baddeleyite-type HfO2, substitutional Rh on the Hf site, charge +1, spin 1, about C1 symmetry, nucleus: O with 1 Rh at 1.84 Å and 2 Hf at 2.31 to 2.33 Å, 1.84 Å from the atom with the most spin | r2SCAN on HSE06 geometries (remark: the sign means little, as η is near 1) | quadrupole coupling eQVzz/h of ¹⁷O 3.25 MHz
unmodified tantalum (110), ordered monolayer of the thiol C11H24OS (R-SH → RS* + ½ H2, R = 11-hydroxyundecyl), 5.21 molecules/nm², 2 per cell | rev-vdW-DF2 (remark: this kind of calculation missed its lab check) | monolayer thickness (from the uncoated surface's top atom to the molecules', not counting H) 15.1 Å
amorphous In-Ga oxide (In:Ga = 2:1), In atom (neighbours O at 2.06, 2.17, 2.18, 2.23, 2.25 and 2.30 Å; nearest metal In at 3.26 Å), defect-free, quenched sample 3 | r2SCAN ΔSCF (remark: not checked against measurements; a learned potential made the glass) | core-level In 3d binding-energy shift (relative to its element's mean in the defect-free film) -0.25 eV
O vacancy near the amorphous La2O3/amorphous HfO2 interface, 1.2 Å into the amorphous La2O3 from interface 1, total charge +1, reaction: H in the O vacancy → the vacancy + H on a nearby anion | HISS + transition-state theory with a kT/h prefactor (remark: one path at one site in one model; an end point may not be fully relaxed; may include a change elsewhere in the stack; not checked against measurements) | log10 of the zero-point-corrected reverse rate per second (at 125 °C) 8.7 | log10 of the zero-point-corrected reverse rate per second (at 400 °C) 10.7
reaction Ru(C6H6)(tmm)* → Ru(C6H6)* + tmm* on Ru(0001) precovered with 3.1 tmm per nm², 1.59 nm² cell, tmm: trimethylenemethane | r2SCAN+rVV10//rev-vdW-DF2 (remark: the same calculation in rev-vdW-DF2 missed its lab check on clean surfaces' barriers; the clean surface's value is doubtful; only an estimate, as no saddle converged; it binds differently on the clean surface) | energy of the transition state less that on the clean surface, both relative to the gas 6.02 eV
the gas-phase protolysis MoBr4 + CH3OH → Mo(CH3O)Br3 + HBr | ωB97M-V//ωB97X-D3(BJ) (remark: this method missed its lab check on transition metals' reaction enthalpies) | reaction enthalpy at 298 K 13.3 kJ/mol | Gibbs energy of reaction at 100 °C and 1 bar 9.1 kJ/mol | Gibbs energy of reaction at 200 °C and 1 bar 8.1 kJ/mol | Gibbs energy of reaction at 300 °C and 1 bar 7.0 kJ/mol | Gibbs energy of reaction at 400 °C and 1 bar 5.9 kJ/mol
NH3* → NH2* + H* on Ir(111) already carrying 2.9 × 10¹⁴ PF3/cm², periodic surface cell of 1.03 square nanometres | harmonic transition-state theory on rev-vdW-DF2 (remark: this method missed its lab check on clean surfaces' barriers) | log10 of the forward rate constant in s⁻¹ (200 °C) 0.3 | log10 of the forward rate constant in s⁻¹ (300 °C) 2.4 | log10 of the forward rate constant in s⁻¹ (400 °C) 3.9 | log10 of the backward rate constant in s⁻¹ (300 °C, per site at unit coverages) 5.8
HfZrO4 in Pc, C on O's site next to Ga on Hf's site, polar orthorhombic phase, Hf and Zr in alternate (001) planes, charge 0, spin 1/2, on the O site with 2 Hf and 1 Zr at a mean 2.11 Å, about C1 symmetry, nucleus: Zr with 7 O at 2.03 to 2.83 Å and 1 C at 2.31 Å, 2.31 Å from the atom with the most spin | PBEsol on HSE06 geometries (remark: this charge is never the stable one; the isotropic part is numerically unsure by about 3 MHz; the isotropic part lacks core polarization) | isotropic ⁹¹Zr hyperfine coupling a 9.29 MHz
gaseous AlMe2(hmds), name: (bis(trimethylsilyl)amido)dimethylaluminium | ωB97M-V//ωB97X-D3(BJ) (remark: not checked against measurements) | adiabatic ionization energy 7.92 eV
zinc-blende GaAs in F-43m, Mg on Ga's site next to O on As's site, charge 0, Cs symmetry, local vibrational mode: the 2nd highest of 4 | RPBE at r2SCAN's lattice | harmonic wavenumber (64-site cell, one k-point) 407 cm-1
polar orthorhombic ZrO2 (space group Pca2_1) with 3.12% of the cations replaced by Ge and 3.12% by Ce, zero stress, single Zr30GeCeO64 SQS, homogeneous polarization switching via the tetragonal phase | HSE06 on r2SCAN+rVV10 geometries (remark: not checked against measurements) | switching barrier 15.8 meV per formula unit
zinc blende SiC, substitutional Au on the C site, +1 charge state, 1 × 10²⁰ defects per cm³, at 300 K within the relaxation time approximation, excluding scattering by free carriers | r2SCAN + T-matrix and Boltzmann transport (remark: this method missed its lab check on dopants that give free carriers; the defect's scattering is probably a little low; rough, as its electronic state depends on the k-points) | phonon frequency (below which 50% of the heat is carried) 5.4 THz | phonon mean free path (below which 50% of the heat is carried) 110 nm
amorphous In-Zn mixed oxide with a molar In-to-Zn ratio of 5:1, In atom (bonded to 5 O; 3.94 Å from the defect) at an O vacancy (charge +2; the missing O was bonded to 4 In; nearest metals In at 1.8 Å, In at 2.4 Å, In at 2.9 Å, In at 3.0 Å and Zn at 3.2 Å) | r²SCAN (remark: not checked against measurements; a learned potential made the glass; without the cell's charged background, about 0.2 eV higher per unit of positive charge; with the core hole its sign may differ) | initial-state In 1s binding-energy shift (relative to its element's mean in the defect-free film) 0.11 eV | initial-state In 1s binding-energy shift (relative to the same atom without the defect) 0.30 eV
antipolar Pbca-ZrO2 with 6.25% of the host cations replaced by cerium, epitaxially strained to the (001) plane of the polar phase at +3% biaxial strain, in its own lowest-energy orientation, single Zr30Ce2O64 SQS | HSE06 on r2SCAN+rVV10 geometries (remark: not checked against measurements) | energy relative to the polar Pca21 film -1.1 meV per formula unit
tetragonal HfSiO4 in I4_1/amd, #141, substitutional Ti on the Hf site paired with substitutional N on the O site, charge 0, spin 1/2, about Cs symmetry, nucleus: Si with 3 O at 1.62 to 1.63 Å and 1 N at 1.73 Å, 1.73 Å from the atom with the most spin | HSE (remark: the isotropic part lacks core polarization) | isotropic ²⁹Si hyperfine coupling a 32.5 MHz | axial ²⁹Si hyperfine coupling b (A∥ = a + 2b) 1.14 MHz
NO on P's site in free-standing monolayer phosphorene | rev-vdW-DF2 (remark: not checked against measurements) | formation energy when neutral (from N2 gas, O2 gas and black P) -1.92 eV | formation energy when neutral (with P from the monolayer itself and the rest from the elements) -1.82 eV
the aqueous conversion of [Y(C3H2O4)2(H2O)5]⁻ (square antiprismatic, singlet, ligand bound by 3 carboxyl O) to [Y(C3H2O4)2(H2O)4]⁻ (dodecahedral, singlet, ligand bound by 4 carboxyl O), balanced by liquid water; ligand, in any protonation state: malonate | ωB97M-V/SMD//B3LYP-D4 with no outer waters (remark: not checked against measurements) | standard Gibbs energy change at 25 °C -4.2 kJ/mol
θ-Al2O3, Al vacancy defect paired with substitutional N on the O site, +4 charge state, 3-fold coordinated O site, Cs symmetry | HSE06 at r2SCAN's lattice (remark: the structure may be metastable in r2SCAN) | mean distance from N to 3 O neighbours (for the defect's N, 100-site cell, one k-point) 1.238 Å
(101) face of alpha-cristobalite SiO2 carrying 4.9 hydroxyls per square nanometre as single silanols, C atom (in C6H18N3O3Zr; bonded to 2 H, N and O) of the adsorbed product of the step O-Zr(NMe2)3* + O3 → O-Zr(NMe2)2(NMeCH2-OOOH)* (earlier: Zr(NMe2)4 binds at O-H and loses NMe2 as HNMe2), coverage 0.61 × 10¹⁴ cm⁻² | PBEsol ΔSCF on r2SCAN+rVV10 geometries (remark: not checked against measurements; the product may have lower forms) | core-level C 1s binding-energy shift (relative to C bonded to 3 H and N in gaseous Zr(NMe2)4, a mean over 8 such atoms) 1.66 eV
antipolar o-ZrO2 (001) film (Pbca, freestanding, 6 cation layers thick), indexed in a 10.1 × 5.3 × 5.1 Å basis, double-sided HF adsorption, 2 per side per 53 Å² cell | PBEsol on r2SCAN+rVV10 geometries (remark: not checked against measurements; the bare film is only metastable) | energy change from the bare film (per HF taken up, negative if favorable) -2.552 eV
amorphous In-Ga mixed oxide with a molar In-to-Ga ratio of 3:1, In atom (with a share of the trapped electrons; neighbours O at 2.08, 2.08 and 2.31 Å; nearest metal In at 2.66 Å; 3.72 Å from the defect) at interstitial H (charge -1; as a hydroxyl; nearest metals In at 2.5 Å, In at 2.5 Å, In at 2.8 Å, In at 3.0 Å and In at 3.3 Å) | HSE06 ΔSCF on r2SCAN geometries (remark: not checked against measurements; a learned potential made the glass; it may ionize in a larger cell; metals trap two of the electrons, and in HSE06 such forms are almost never as stable as charge +1; includes a lasting rearrangement of the glass; without the cell's charged background, about 0.2 eV higher per unit of positive charge) | core-level In 3d binding-energy shift (relative to its element's mean in the defect-free film) -0.32 eV
reaction Rh(Me-amd)(CO)2* → Rh(CO)2* + Me-amd* on Rh(111) precovered with 10.2 H per nm², 1.57 nm² cell, Me-amd: N,N'-dimethylacetamidinate | harmonic transition-state theory on r2SCAN+rVV10//rev-vdW-DF2 (remark: the same calculation in rev-vdW-DF2 missed its lab check on clean surfaces' barriers; a ligand is bound by another atom than usual; the barrier may be far too high, as the path may not begin at the reactant's lowest pose; DFT didn't follow the whole path; the slab's lower magnetic state isn't used; may be too fast, as any rise to the separated fragments isn't counted) | log10 of the forward rate constant in s⁻¹ (200 °C) 8.8 | log10 of the forward rate constant in s⁻¹ (300 °C) 9.4 | log10 of the forward rate constant in s⁻¹ (400 °C) 9.9
H-covered Si0.5Ge0.5(100) surface (2×1, 1 H on each dimer atom), etch step (*Ge)SiH3 + *Ge-H → *Ge + *Ge + SiH4(g) (SiH4 leaving, with a neighbour's H; once the site has reacted with 2 H2), at the Si atom initially coordinated to three H at 1.48, 1.48 and 1.49 Å and one Ge at 2.39 Å, breaking the 2.39 Å bond, 1.22 nm² supercell | RPBE//r2SCAN+rVV10 (remark: r2SCAN+rVV10 missed its lab check on barriers; may include the relief of strain in an etched pit; one random arrangement of the alloy) | reverse barrier (from the adsorbed products) 0.93 eV
bare rutile TiO2(110), ordered monolayer of the thiol C12H23F3S (R-SH → RS* + H*, R = 12,12,12-trifluorododecyl, H* on a surface anion), 2.61 molecules/nm², 1 per cell | optB88-vdW on rev-vdW-DF2 geometries (remark: not checked against measurements; sensitive to the slab's thickness) | reaction energy per molecule (from the uncoated surface and the gas, negative if favourable) -2.34 eV
monoclinic Ga2O3, substitutional S on the O site paired with substitutional N on the O site, charge -1, on the O site with 4 Ga at 1.87 to 2.07 Å and the O site with 3 Ga at 1.84 to 1.94 Å, atom: S with 3 Ga at 2.16 to 2.31 Å, part of the defect | HSE06 ΔSCF on r2SCAN geometries (remark: such values missed their lab check, which had only other elements) | core-level S 2p binding-energy shift (relative to S on O's site at charge 0) -0.69 eV
the reaction Ni(CH2CHCH2)2* → Ni(CH2CHCH2)(CH2CCH2)* + H* on Ni-terminated δ-Ni2Si(100) (axes b < a < c) precovered with 5.7 Cl per nm², 1.05 nm² cell | harmonic transition-state theory on RPBE//rev-vdW-DF2 (remark: the layer rearranges into a higher form than its reference, and a lower one may exist; DFT didn't follow the whole path; may be too fast, as any rise to the separated fragments isn't counted) | log10 of the reaction probability per collision from the gas (300 °C, if the layer doesn't block it) -21.0
an O vacancy holding one H in amorphous In-Sn oxide (In:Sn = 5:1), mean over sites | HISS (remark: a learned potential made the glass; not checked against measurements) | reaction energy per H of filling the vacancy from H2 gas (negative if favourable) (charge 0 when empty and +1 when filled, Fermi level at the conduction band minimum) -0.85 eV | reaction energy per H of filling the vacancy from H2 gas (negative if favourable) (charge +2 when empty and +1 when filled, Fermi level at the conduction band minimum) -0.06 eV
Mn solute at the Σ13 (431)/[-111] symmetrical tilt grain boundary of bcc Mo, 1 solute atom per 1.01 nm² | GGA-PBEsol (remark: the same calculation in r2SCAN missed its lab check) | segregation energy from a substitutional site in bulk Mo (negative if bound) (most stable site) -0.74 eV
H-covered Si(001)-2×1, band of the Ge-B stretch of BH2 bonded to Ge and Si (mixed with the twist of BH2 bonded to Ge and Si; one mode per cell) at the reacting site after the step BH3(g) + H* → BH2* + H2(g) (at a surface Ge atom next to Si), 2.4 nm² cell | rev-vdW-DF2 (remark: the product may have lower forms) | harmonic wavenumber 609 cm-1
gas-phase dissociative ionization e⁻ + SiMe3(OAc) → SiMe2(OAc)⁺ + CH3 + 2 e⁻ | CCSD(T)//ωB97X-D3(BJ) (remark: not checked against measurements) | thermochemical threshold energy at 0 K 9.24 eV
β-Si3N4(0001) with a mixed termination of 6.0 NH and 6.0 Cl per nm², etch step (*N)SiCl3 + HF(g) → *NH + SiCl3F(g) (HF breaking the last Si-N back bond; once the site has reacted with 2 HCl), lateral cell size: 1.50 nm² | r2SCAN+rVV10 (remark: includes the strain of a crowded layer; one edge is a state of the slab's back) | lowest unoccupied level of the slab (after the step, with any gaseous product gone, relative to vacuum) -1.65 eV
amorphous In-Zn oxide (In:Zn = 2:1), O atom (neighbours In at 2.03 Å (which has 6 O), In at 2.07 Å (6 O), In at 2.13 Å (6 O)), defect-free, quenched sample 1, 1 eV broadening, energy scale calibrated to ZnO's measured peak | LAK with a full core hole on r2SCAN geometries (remark: not checked against measurements; a learned potential made the glass) | peak cross-section of the O K-edge absorption (1st of 4 peaks) 0.96 Mb | peak cross-section of the O K-edge absorption (2nd of 4 peaks) 0.61 Mb | peak cross-section of the O K-edge absorption (3rd of 4 peaks) 0.66 Mb | peak cross-section of the O K-edge absorption (4th of 4 peaks) 0.53 Mb